oxygen vacancy in TiN(001)/m-HfO₂(010)/TiN(001) stack with 7.5 extra O atoms per nm², mixed Hf/Ti site (1 Hf, 1 Ti), 1.6 Å from the electrode's outermost plane at interface 1, 9.4×10¹³ cm⁻² by DFT-HSE06 (remark: one site in one model; only metastable here; not checked against measurements) -> defect formation energy for electrons exchanged with the electrode Fermi level, with respect to O₂ molecules 3.74 eV, scavenging energy of this site's O into the electrode onto an inner N site, the displaced N moving towards or into the interface (negative if favorable) 3.17 eV, energy cost of moving oxygen from this site into an existing nitrogen vacancy in the electrode (negative when favourable) -1.00 eV, E(O moved to nearer interface) − E(O at this site) 1.48 eV
an N vacancy in a stack of monoclinic ZrO2(010) between TiN(001) electrodes with 5.5 more O per nm², 4.3 Å inside the electrode from interface 1, at a site bonded to 6 Ti, 9.2×10¹³ per cm² by DFT-PBEsol (remark: one site in one model; not checked against measurements) -> defect formation energy for electrons exchanged with the electrode Fermi level, with respect to N₂ molecules 2.98 eV